First-principles data

Task: estimate the r2SCAN+SOC result for Lu7Pd2Te2 (space group Imm2) (r2SCAN-relaxed structure, a < c < b).
Answer: ballistic conductance per area (across the (001) plane) 0.128 ×10¹⁵ S/m², ballistic conductance per area (across the (100) plane) 0.455 ×10¹⁵ S/m², ballistic conductance per area (across the (010) plane) 0.102 ×10¹⁵ S/m², ballistic conductance per area (across the (110) plane) 0.441 ×10¹⁵ S/m², ballistic conductance per area (across the (101) plane) 0.423 ×10¹⁵ S/m² and ballistic conductance per area (across the (011) plane) 0.125 ×10¹⁵ S/m²

Task: estimate the r2SCAN result for Pd3Be (space group Cmcm) (remark: not checked against measurements).
Answer: ballistic conductance per area (across the (001) plane) 0.540 ×10¹⁵ S/m², ballistic conductance per area (across the (100) plane) 0.736 ×10¹⁵ S/m², ballistic conductance per area (across the (010) plane) 0.575 ×10¹⁵ S/m², ballistic conductance per area (across the (110) plane) 0.713 ×10¹⁵ S/m², ballistic conductance per area (across the (101) plane) 0.700 ×10¹⁵ S/m² and ballistic conductance per area (across the (011) plane) 0.532 ×10¹⁵ S/m²

Task: estimate the LAK result for CaAu2 (space group Imma) (remark: not checked against measurements).
Answer: ballistic conductance per area (across the (001) plane) 0.478 ×10¹⁵ S/m², ballistic conductance per area (across the (100) plane) 0.507 ×10¹⁵ S/m², ballistic conductance per area (across the (010) plane) 0.354 ×10¹⁵ S/m², ballistic conductance per area (across the (110) plane) 0.497 ×10¹⁵ S/m², ballistic conductance per area (across the (101) plane) 0.504 ×10¹⁵ S/m² and ballistic conductance per area (across the (011) plane) 0.422 ×10¹⁵ S/m²